compound  space group  functional  heat of formation [eV atom⁻¹]
Ti<sub>6</sub>RhAl<sub>2</sub>  P-62m  DFT (r2SCAN)  -0.40
Rb4SrPu3O12  Im-3m  r²SCAN+U  -2.61